{"formula": "oxygen vacancy containing a single hydrogen atom, low-density amorphous InGaZnO4, 4.75 g/cc", "case": "averaged over 3 sites surrounded by 3 In", "xc": "DFT-HSE06", "remark": "a learned potential made the glass; not checked against measurements", "ΔE_r per H, empty vacancy (charge 0) + H2(g) → filled vacancy (charge +1), Fermi level at the conduction-band minimum, negative = exothermic [eV]": 0.13, "ΔE_r per H, empty vacancy (charge +2) + H2(g) → filled vacancy (charge +1), Fermi level at the conduction-band minimum, negative = exothermic [eV]": -1.15}
{"formula": "O vacancy with two H inside, in amorphous InGaZnO (cation ratio In:Ga:Zn = 1:1:2)", "case": "site average", "xc": "HISS", "remark": "a learned potential made the glass; not checked against measurements", "ΔE_r per H, empty vacancy (charge 0) + H2(g) → filled vacancy (charge 0), Fermi level at the conduction-band minimum, negative = exothermic [eV]": 0.00, "ΔE_r per H, empty vacancy (charge +2) + H2(g) → filled vacancy (charge 0), Fermi level at the conduction-band minimum, negative = exothermic [eV]": -0.63}
{"formula": "O vacancy holding two H in amorphous In-Zn oxide (In:Zn = 1:3)", "case": "site average", "xc": "HSE06 (relaxed in HSE06)", "remark": "a learned potential made the glass; not checked against measurements", "ΔE_r per H, empty vacancy (charge 0) + H2(g) → filled vacancy (charge 0), Fermi level at the conduction-band minimum, negative = exothermic [eV]": 0.20, "ΔE_r per H, empty vacancy (charge +2) + H2(g) → filled vacancy (charge 0), Fermi level at the conduction-band minimum, negative = exothermic [eV]": 0.48}
{"formula": "O vacancy holding two H in amorphous In-Ga oxide (In:Ga = 1:1)", "case": "site average", "xc": "HISS", "remark": "a learned potential made the glass; not checked against measurements", "ΔE_r per H, empty vacancy (charge 0) + H2(g) → filled vacancy (charge 0), Fermi level at the conduction-band minimum, negative = exothermic [eV]": -0.10, "ΔE_r per H, empty vacancy (charge +2) + H2(g) → filled vacancy (charge 0), Fermi level at the conduction-band minimum, negative = exothermic [eV]": -0.42}
{"formula": "O vacancy with two H inside, in amorphous InGaZnO (cation ratio In:Ga:Zn = 2:3:1)", "case": "site average", "xc": "HISS", "remark": "a learned potential made the glass; not checked against measurements", "ΔE_r per H, empty vacancy (charge 0) + H2(g) → filled vacancy (charge 0), Fermi level at the conduction-band minimum, negative = exothermic [eV]": 0.15, "ΔE_r per H, empty vacancy (charge +2) + H2(g) → filled vacancy (charge 0), Fermi level at the conduction-band minimum, negative = exothermic [eV]": -0.34}
{"formula": "V_O filled by one H in amorphous Ga-Zn-O, Ga:Zn = 1:5", "case": "site average", "xc": "DD-PBE0", "remark": "a learned potential made the glass; not checked against measurements", "ΔE_r per H, empty vacancy (charge 0) + H2(g) → filled vacancy (charge +1), Fermi level at the conduction-band minimum, negative = exothermic [eV]": 0.17, "ΔE_r per H, empty vacancy (charge +2) + H2(g) → filled vacancy (charge +1), Fermi level at the conduction-band minimum, negative = exothermic [eV]": -1.60}
{"formula": "O vacancy with two H inside, in amorphous InGaZnO (cation ratio In:Ga:Zn = 1:3:2)", "case": "site average", "xc": "HSE06 (relaxed in HSE06)", "remark": "a learned potential made the glass; not checked against measurements", "ΔE_r per H, empty vacancy (charge 0) + H2(g) → filled vacancy (charge 0), Fermi level at the conduction-band minimum, negative = exothermic [eV]": 0.27, "ΔE_r per H, empty vacancy (charge +2) + H2(g) → filled vacancy (charge 0), Fermi level at the conduction-band minimum, negative = exothermic [eV]": -0.07}
{"formula": "O vacancy holding two H in amorphous In-Zn oxide (In:Zn = 1:5)", "case": "site average", "xc": "HISS", "remark": "a learned potential made the glass; not checked against measurements", "ΔE_r per H, empty vacancy (charge 0) + H2(g) → filled vacancy (charge 0), Fermi level at the conduction-band minimum, negative = exothermic [eV]": -0.20, "ΔE_r per H, empty vacancy (charge +2) + H2(g) → filled vacancy (charge 0), Fermi level at the conduction-band minimum, negative = exothermic [eV]": -0.33}
{"formula": "one H substituting for O in amorphous In-Ga-Zn oxide (In:Ga:Zn = 1:4:1)", "case": "site average", "xc": "HSE06 (relaxed in HSE06)", "remark": "a learned potential made the glass; not checked against measurements", "ΔE_r per H, empty vacancy (charge 0) + H2(g) → filled vacancy (charge +1), Fermi level at the conduction-band minimum, negative = exothermic [eV]": -0.10, "ΔE_r per H, empty vacancy (charge +2) + H2(g) → filled vacancy (charge +1), Fermi level at the conduction-band minimum, negative = exothermic [eV]": -0.87}
{"formula": "O vacancy with two H inside, in amorphous InGaZnO (cation ratio In:Ga:Zn = 2:1:3)", "case": "site average", "xc": "HSE06 (relaxed in HSE06)", "remark": "a learned potential made the glass; not checked against measurements", "ΔE_r per H, empty vacancy (charge 0) + H2(g) → filled vacancy (charge 0), Fermi level at the conduction-band minimum, negative = exothermic [eV]": 0.22, "ΔE_r per H, empty vacancy (charge +2) + H2(g) → filled vacancy (charge 0), Fermi level at the conduction-band minimum, negative = exothermic [eV]": 0.39}
{"formula": "an O vacancy holding two H in amorphous In-Zn oxide (In:Zn = 2:1)", "case": "mean over sites", "xc": "DFT-HSE06", "remark": "a learned potential made the glass; not checked against measurements", "ΔE_r per H, empty vacancy (charge 0) + H2(g) → filled vacancy (charge 0), Fermi level at the conduction-band minimum, negative = exothermic [eV]": 0.20, "ΔE_r per H, empty vacancy (charge +2) + H2(g) → filled vacancy (charge 0), Fermi level at the conduction-band minimum, negative = exothermic [eV]": 0.69}
{"formula": "one H substituting for O in amorphous In-Ga-Zn oxide (In:Ga:Zn = 3:1:1)", "case": "5-site average, local environment 2 In + 2 Zn", "xc": "DFT-HSE06", "remark": "a learned potential made the glass; not checked against measurements", "ΔE_r per H, empty vacancy (charge 0) + H2(g) → filled vacancy (charge +1), Fermi level at the conduction-band minimum, negative = exothermic [eV]": -0.91, "ΔE_r per H, empty vacancy (charge +2) + H2(g) → filled vacancy (charge +1), Fermi level at the conduction-band minimum, negative = exothermic [eV]": -0.37}
{"formula": "V_O containing one H in a-In2O3", "case": "site average", "xc": "DD-PBE0", "remark": "a learned potential made the glass; not checked against measurements", "ΔE_r per H, empty vacancy (charge 0) + H2(g) → filled vacancy (charge +1), Fermi level at the conduction-band minimum, negative = exothermic [eV]": -0.48, "ΔE_r per H, empty vacancy (charge +2) + H2(g) → filled vacancy (charge +1), Fermi level at the conduction-band minimum, negative = exothermic [eV]": -0.03}
{"formula": "one H substituting for O in amorphous In-Ga-Zn oxide (In:Ga:Zn = 5:1:6)", "case": "site average", "xc": "DFT-r2SCAN", "remark": "a learned potential made the glass; not checked against measurements", "ΔE_r per H, empty vacancy (charge 0) + H2(g) → filled vacancy (charge +1), Fermi level at the conduction-band minimum, negative = exothermic [eV]": -0.71, "ΔE_r per H, empty vacancy (charge +2) + H2(g) → filled vacancy (charge +1), Fermi level at the conduction-band minimum, negative = exothermic [eV]": -0.02}
{"formula": "an O vacancy holding two H in amorphous In-Ga oxide (In:Ga = 1:5)", "case": "mean over sites", "xc": "HISS", "remark": "a learned potential made the glass; not checked against measurements", "ΔE_r per H, empty vacancy (charge 0) + H2(g) → filled vacancy (charge 0), Fermi level at the conduction-band minimum, negative = exothermic [eV]": -0.02, "ΔE_r per H, empty vacancy (charge +2) + H2(g) → filled vacancy (charge 0), Fermi level at the conduction-band minimum, negative = exothermic [eV]": -0.72}